Crystal  Symmetry  Case  Method  V/N [Å3/atom]
YIn2AlO6  R3  +1.6% strain applied along the [0001] axis  DFT-r2SCAN  12